DFT results

With a collision-limit estimate on ωB97M(2)//PBE0-D3(BJ), we obtain for the gas-phase reaction ZnClI → ZnI + Cl (remark: not checked against measurements) a log10(k∞,max/s⁻¹) at 200 °C of -29.8, a log10(k∞,max/s⁻¹) at 300 °C of -21.7 and a log10(k∞,max/s⁻¹) at 400 °C of -16.0.
Calculations on a Ga atom (bonded to 4 O; 3.00 Å from the defect) at interstitial H (charge -1; as H on metal; nearest metals Zn at 1.7 Å, In at 1.9 Å, Zn at 2.6 Å, Ga at 2.8 Å and Ga at 3.0 Å) in amorphous InGaZnO4 cooled from the melt at 270 K/ps with r²SCAN (remark: not checked against measurements; a learned potential made the glass; usually not the lowest form at this charge; without the cell's charged background, about 0.2 eV higher per unit of positive charge; with the core hole its sign may differ) yield an initial-state Ga 1s core-level shift (CLS) from the mean Ga binding energy in the defect-free film of 0.01 eV and a defect-induced initial-state shift in the Ga 1s binding energy of the same atom of -0.08 eV.
With harmonic transition-state theory on optB88-vdW//rev-vdW-DF2, we obtain for the reaction Ni(Me-amd)* → Ni* + Me-amd* on Ni/Si-terminated NiSi(111) (Me-amd: N,N'-dimethylacetamidinate) (remark: the same calculation in rev-vdW-DF2 missed its lab check on barriers) a log10(kf/s⁻¹) at 200 °C of 5.8, a log10(kf/s⁻¹) at 300 °C of 6.9, a log10(kf/s⁻¹) at 400 °C of 7.7 and a base-10 logarithm of the per-site reverse rate constant in s⁻¹ at 300 °C and unit coverages of 7.2.
With r²SCAN, we obtain for a Zn atom (bonded to 4 O; to 5 O without the defect; 3.92 Å from the defect) at interstitial H (charge -1; as a hydroxyl; nearest metals In at 2.5 Å, In at 2.8 Å, In at 2.8 Å, In at 3.1 Å and In at 3.4 Å) in amorphous In-Zn oxide (In:Zn = 2:1) (remark: such values missed their lab check; a learned potential made the glass; metals trap two of the electrons, and in HSE06 such forms are almost never as stable as charge +1; includes a lasting rearrangement of the glass) a ⁶⁷Zn quadrupolar coupling constant C_Q of 26.2 MHz and an EFG tensor asymmetry of 0.48.
With ωB97M-V/SMD//B3LYP-D4 with no outer waters, we obtain for the aqueous equilibrium [Au(H2O)2]⁺ + SO4²⁻ ⇌ [Au(SO4)(H2O)]⁻ + H2O (ligand, in any protonation state: sulfate) (remark: this method missed its lab check; the method's mean absolute error on like measurements is 8.1 log units) a log₁₀ K_bind (25 °C) of 8.9 and a standard Gibbs free energy of reaction at 25 °C of -50.6 kJ/mol.
With r2SCAN + a Boltzmann size-effect model, we obtain for ScCu2 [I4/mmm] (averaged over orientations, single crystal with fully diffuse surfaces) (remark: not checked against measurements; its bulk resistivity comes from a calculation that missed its lab check) a 295 K resistivity of a square nanowire, 5 nm × 5 nm cross-section of 41.4 micro-ohm cm, a 295 K resistivity of a square nanowire, 10 nm × 10 nm cross-section of 26.9 micro-ohm cm, a 295 K resistivity of a square nanowire, 20 nm × 20 nm cross-section of 19.6 micro-ohm cm and a 295 K resistivity of a square nanowire, 50 nm × 50 nm cross-section of 15.3 micro-ohm cm.
With r²SCAN, we obtain for the N_O defect in a-In-Zn-O (In/Zn = 1/1) (O site, original bond lengths 1.96 Å (Zn), 2.02 Å (In), 2.14 Å (In)) (remark: a learned potential made the glass; not checked against measurements, and a related check on crystals missed; a single hole may be bound too weakly; one site in one model) an effective U parameter (correlation energy) of 0.58 eV.
Calculations on Li/Nb co-substituted wurtzite GaN with cation-site fractions of 4.17% Li and 4.17% Nb (relaxed lattice parameters and positions (zero stress), one Ga44Li2Nb2N48 SQS, no configurational averaging) with GGA-PBEsol (remark: the same calculation in r2SCAN+rVV10 missed its lab check) yield an electronic dielectric constant in the basal plane of 6.07 and an ε∞,∥ of 6.32.
With ωB97M-V//ωB97X-D3(BJ), we obtain for gaseous AlH3(PMe3) (name: trihydrido(trimethylphosphine)aluminium) (remark: not checked against measurements; the ion is at best metastable; a dipole-bound anion wouldn't show in this basis) an electron affinity (adiabatic, anion in loosely held pieces) of -0.56 eV.
With r2SCAN+rVV10, we obtain for the short-circuited TiB2/wz-GaN/TiB2 heterostructure (B-terminated electrodes, all layers (0001)-oriented) (8 cation planes thick, AlB2-type TiB2 strained to fit the film, abrupt single-domain model, at the interface that the polarization points away from) (remark: not checked against measurements; the electrode is strained by up to 5.2%) an out-of-plane separation Δz between the film's outermost cations and the electrode's terminating plane of 2.47 Å, a rumpling of the electrode's first atomic plane of 0.46 Å, an area-normalized Bader charge of the adjacent half-electrode of 6.11 e/nm², a mean N Bader charge (outermost N sites of the film) of -1.74 e and a maximum N–cation rumpling at the film's termination (positive for N outward) of 0.66 Å.
With ωB97M-V/C-PCM//B3LYP-D4, we obtain for the aqueous cleavage of the Si-O bond of Si(CH3)-O at a corner of the cage Si4O6, whose other corners bear H (a cluster model of a low-k organosilicate) by HF (1 M etchant, 3 more waters treated explicitly, associative channel) (remark: this method missed its lab check) a ΔG‡(25 °C, largest rise from reactants or any earlier minimum) of 66.6 kJ/mol and a per-bond log10 TST rate (rate in s⁻¹) for 1 M etchant at T = 25 °C of 1.1.
Calculations on F⁻-assisted hydrolysis of the Si–N bond in the silicon nitride cluster model Si(NHSiH3)2F-NHSiH3 in aqueous solution (1 M etchant, 3 more waters treated explicitly, associative channel) with ωB97M-V/C-PCM//B3LYP-D4 (remark: this method missed its lab check; the change with temperature is unreliable; ωB97M-V's Si-N barriers are far below those from measured etch rates) yield a per-bond log10 TST rate (rate in s⁻¹) for 1 M etchant at T = 80 °C of 1.9.
Calculations on diffusion of the Ni self-interstitial along the coincidence interface of Si-terminated NiSi2(111) with Si-terminated 3C-SiC(111) (surface cell ratio 9:13, misorientation 13.9°, ε1 = 2.9% and ε2 = 2.9% in SiC) with GGA-PBEsol (remark: the same calculation in r2SCAN missed its lab check; an idealized interface; the defect's lowest form includes an antisite, and might come apart; a path might leave an antisite behind) yield a lowest activation energy for migration along the boundary minus that in the bulk of 0.54 eV and a migration barrier in the easiest direction minus the bulk's, plus the segregation energy of -0.95 eV.
Calculations on gaseous AgF2 (name: silver difluoride) with ωB97M-V without VV10//ωB97X-D3(BJ) (remark: not checked against measurements) yield an α_iso (static, electronic) of 5.20 Å3.
With HSE06 on r2SCAN+rVV10 geometries, we obtain for tetragonal (P42/nmc) Hf0.5Zr0.5O2 with S on 3.12% of the anion sites (relaxed lattice parameters and positions (zero stress), one Hf16Zr16O62S2 SQS, no configurational averaging) (remark: not checked against measurements; the tetragonal cell is distorted, and is tetragonal only on average) a highest occupied energy level vs. that of the polar Pca2_1 polymorph, aligned on the anions of -0.25 eV and a CBM relative to the polar Pca21 phase's CBM, anion-aligned of 0.04 eV.
Calculations on a Zn atom (neighbours O at 1.94, 1.96 and 1.97 Å; nearest metal Zn at 2.69 Å; 2.0 Å from the defect) at an O vacancy (charge +1; the missing O was bonded to 4 Zn; nearest metals Zn at 1.7 Å, Zn at 2.0 Å, Zn at 2.4 Å, Zn at 2.5 Å and Zn at 3.4 Å) in amorphous In-Zn-O with In:Zn = 1:3 with LAK on r2SCAN geometries (remark: a learned potential made the glass; this form is never the stable one in HSE06) yield an atomic s spin population ρs in the PAW sphere of 0.038 electrons, a p component of the local spin magnetization in the PAW sphere of 0.046 electrons and a d-projected spin population within the atomic PAW sphere of 0.008 electrons.
Calculations on a Fe-for-Si substitution in α-quartz SiO2 (charge +1, spin 3/2, about C2 symmetry, nucleus: Si with 4 O at 1.60 to 1.69 Å, 3.13 Å from the atom with the most spin, mean of 2 alike) with DD-PBE0 on HSE06 geometries yield a spin-up minus spin-down electron count in the atom's Voronoi cell of 0.010 electrons.
Calculations on the neon–palladium neutral-atom pair in isolation (lowest-energy state found, separate α and β spatial orbitals) with scalar-relativistic Hartree-Fock (remark: unlike r2SCAN's) yield a number of excess majority-spin electrons at a distance of 2.6 Å of 2.
With optB88-vdW//r2SCAN+rVV10, we obtain for the reaction O-H* + HfCp2Me2 → O-Hf(C5H5)Me2* + CpH (HfCp2Me2 = bis(cyclopentadienyl)dimethylhafnium) at a full inhibitor layer of bis(dimethylamino)dimethylsilane (bound by SiMe2(NMe2)2 + H* → SiC4H12N* + C2H7N; 1.7 per nm²), less one molecule per cell, on amorphous HfO2 with 6.7 OH/nm² (supercell area of 1.19 nm²) (remark: not checked against measurements; from a constrained structure, not a true saddle; one patch of a glass that a learned potential made) a transition-state energy relative to the separated reactants of 0.51 eV, an Ea from the adsorbed state of 1.87 eV and a ΔETS = ETS(with inhibitor) − ETS(without inhibitor), best site on each surface of 0.60 eV.
With HISS, we obtain for a Si dangling bond (backed by three Si, a model of the Pb1 centre) with added S near the interface of SiO2 on (001)-oriented Si (Si side of interface 2, d = 0.7 Å) (remark: one site in one model; the site was built around H, so may be tight; a lower structure may be missing; not checked against measurements) an energy gain on capture of a free S atom (positive if bound) without change of the charge state -1 of 3.63 eV and an Eb vs. free S atom (EF = EC of Si, positive if bound) of 3.63 eV.
With PBEsol with a finer k-mesh on r2SCAN+rVV10 geometries, we obtain for a metal–ferroelectric–metal stack (P4mm BaTiO3 (001) film, CoAl (001) electrodes with Co termination, short-circuited) (abrupt interfaces, CsCl-type CoAl strained to match a single-domain, TiO2-terminated film of 17 cation planes) (remark: the same calculation in r2SCAN+rVV10 missed its lab check; carriers spilled into the film in r2SCAN+rVV10, so barriers and fields reflect a pinned band edge, not the interface; includes any change in the interface's bonding) an n-type Schottky barrier for P away from the electrode relative to P toward it of 0.55 eV.
With RPBE//rev-vdW-DF2, we obtain for the dissociation of adsorbed SiH3Br into adsorbed SiH3 and Br on the Si-terminated (111) surface of C54-phase TiSi2 with 17.6 preadsorbed Si atoms per nm² (A = 1.36 nm²) (remark: the surface itself rearranges; the layer rearranges into a lower form than its reference; the layer has a lower arrangement that the search missed; counts from the reactant's rearranged layer; the search may have missed a lower arrangement of the layer; the reactant is unbound in this method, so this means little) an activation energy from the adsorbed reactant of 0.57 eV.
Calculations on the removal of one surface atom as AlCl2(g) on Cl-covered Al(110) at a coverage of 17.8 Cl atoms/nm², starting from the clean surface (cell area 0.90 nm²) with rev-vdW-DF2//r2SCAN+rVV10 (remark: not checked against measurements; a rebuilt layer, which a real surface needn't reach; an upper bound) yield an E_rem, lowest value among the sites found, any ligands sourced from the surface of 2.37 eV.
Calculations on the dissociation of an isolated HCHO molecule into HCO and H⁻ upon capture of a free electron with B2GP-PLYP-D3(BJ)//ωB97X-D3(BJ) (remark: not checked against measurements) yield an Eth (thermochemical, 0 K) of 3.12 eV.
With r²SCAN, we obtain for an unsupported Ø 0.78 nm nanowire with [110] axial orientation, made of NbP [I4_1md, tetragonal] (wire stoichiometry Nb7P7, 14 atoms in the 1D unit cell) (remark: this method missed its lab check on elements' work functions; magnetic here, unlike the bulk, perhaps spuriously) a work function of 4.00 eV.
With r2SCAN+rVV10, we obtain for halite-type Al0.83Sc0.17N with yttrium replacing 12.5% of the host cations (relaxed lattice parameters and positions (zero stress), one Al34Sc8Y6N48 SQS, no configurational averaging) a cell volume per cation of 19.46 Å3.
Calculations on a free-standing (001) slab of polar orthorhombic (Pca21) Hf0.5Zr0.5O2 with 6 cation layers (alternating hafnium and zirconium planes, polar c axis, 3 H2O taken up for every 26 Å² of each face, faces designated by the polarization as cut) with one-shot HSE06 on r2SCAN+rVV10 orbitals and geometries (remark: not checked against measurements) yield an energy of the uncleaved crystal above the bulk monoclinic phase (space group P21/c) of 66.7 meV per cation.
With ωB97M-V//ωB97X-D3(BJ), we obtain for gaseous ReS2 (name: rhenium disulfide) (remark: a ground state's spin is unsure) a cation relaxation energy (E_relaxed − E_neutral geometry) of -0.37 eV.
With r2SCAN-D4//PBE0-D3(BJ), we obtain for the gas-phase reaction SbH2F → SbH + HF (remark: not checked against measurements) a ΔH_rxn at 298 K of 122.7 kJ/mol.
With r2SCAN+rVV10//rev-vdW-DF2, we obtain for Al(CH3)2ClF* + TiF3* → Ti(CH3)F3* + Al(CH3)ClF* on Al3Ti(110) (Al termination) (remark: this method puts whole depositions too far uphill; may include the slab's own magnetism) a reaction energy at infinite separation of the adsorbed species of -0.75 eV.
With r2SCAN-D4//ωB97X-D3(BJ), we obtain for the gas-phase dissociative electron attachment e⁻ + Ta(OMe)5 → Ta(OMe)4⁻ + OCH3 (remark: not checked against measurements) an Eth (thermochemical, 0 K) of 3.75 eV.
With optB88-vdW//r2SCAN+rVV10, we obtain for tricarbonyl(2,3-dimethylbutadiene)ruthenium adsorbed on clean (110) surface of tungsten (supercell area of 1.13 nm²) (remark: not checked against measurements) an E_ads of the molecule (negative = bound) of -4.75 eV.